DFT results

Calculations on TiSiC2 in #160 with r²SCAN yield an elastic constant C13 of 99.05 GPa, an elastic constant C33 of 386.6 GPa, an elastic constant C44 of 35.54 GPa and a Poisson's ratio (Hill average) of 0.322. Calculations on ordered CdSe0.5Te0.5 in #166 with GGA-PBEsol yield an elastic constant C13 of 48.60 GPa, an elastic constant C33 of 93.02 GPa, an elastic constant C44 of 31.95 GPa, a Poisson's ratio (Hill average) of 0.323, a longitudinal speed of sound in a polycrystal of 3.641 km/s and a transverse speed of sound in a polycrystal of 1.861 km/s. Calculations on Sr2KAsBr2 in #187 with GGA-PBEsol yield an elastic constant C13 of 11.16 GPa, an elastic constant C33 of 50.96 GPa, an elastic constant C44 of 12.05 GPa, a Poisson's ratio (Hill average) of 0.272, a longitudinal speed of sound in a polycrystal of 3.419 km/s and a transverse speed of sound in a polycrystal of 1.914 km/s. Calculations on Al2InSb3 in #156 with GGA-PBE yield an elastic constant C13 of 23.12 GPa, an elastic constant C33 of 89.88 GPa, an elastic constant C44 of 22.81 GPa, a Poisson's ratio (Hill average) of 0.259, a Vickers hardness (empirical estimate) of 3.897 GPa and a longitudinal speed of sound in a polycrystal of 4.167 km/s. With LDA, we obtain for HfGeO4 in #119 an elastic constant C13 of 150.6 GPa, an elastic constant C33 of 278.0 GPa, an elastic constant C44 of 44.14 GPa, a Poisson's ratio (Hill average) of 0.360, a longitudinal speed of sound in a polycrystal of 6.241 km/s and a transverse speed of sound in a polycrystal of 2.917 km/s. Measurements on Hf (P63/mmc) find a longitudinal speed of sound of 3840 m/s, or 3.84 km/s (polycrystal). Measurements on Hf (hcp, P63/mmc) find a Poisson's ratio of 0.289 and a transverse speed of sound of 2000 m/s. With GGA-PBEsol, we obtain for Hf in #191 an elastic constant C13 of 46.41 GPa, an elastic constant C33 of 254.4 GPa, an elastic constant C44 of 51.42 GPa, a Poisson's ratio (Hill average) of 0.260, a longitudinal speed of sound in a polycrystal of 3.814 km/s and a transverse speed of sound in a polycrystal of 2.171 km/s. With GGA-PBE, we obtain for Cd6S3Se2Te in #157 an elastic constant C13 of 32.52 GPa, an elastic constant C33 of 77.40 GPa and an elastic constant C44 of 12.89 GPa. With GGA-PBEsol, we obtain for AlGaInN3 in #186 an elastic constant C13 of 95.70 GPa, an elastic constant C33 of 344.7 GPa, an elastic constant C44 of 67.94 GPa, a Poisson's ratio (Hill average) of 0.288, a Vickers hardness (empirical estimate) of 12.55 GPa and a longitudinal speed of sound in a polycrystal of 7.021 km/s. With GGA-PBEsol, we obtain for Au2Li in #164 an elastic constant C13 of 55.18 GPa, an elastic constant C33 of 151.2 GPa, an elastic constant C44 of 20.20 GPa, a Poisson's ratio (Hill average) of 0.379, a longitudinal speed of sound in a polycrystal of 3.232 km/s and a transverse speed of sound in a polycrystal of 1.425 km/s. With GGA-PBEsol, we obtain for NbGaPb2O6 in #123 an elastic constant C13 of 116.2 GPa, an elastic constant C33 of 270.7 GPa and an elastic constant C44 of 88.19 GPa. Calculations on PbGe5C6 in P3m1 with GFN1-xTB (tight binding) yield an elastic constant C13 of 69.09 GPa, an elastic constant C33 of 328.0 GPa, an elastic constant C44 of 79.40 GPa, a Poisson's ratio (Hill average) of 0.240, a longitudinal speed of sound in a polycrystal of 6.414 km/s and a transverse speed of sound in a polycrystal of 3.753 km/s. Calculations on In2GaAlO6 in R3 with GGA-PBE yield an elastic constant C13 of 85.61 GPa, an elastic constant C33 of 230.8 GPa, an elastic constant C44 of 67.80 GPa, a Poisson's ratio (Hill average) of 0.290, a longitudinal speed of sound in a polycrystal of 6.494 km/s and a transverse speed of sound in a polycrystal of 3.530 km/s.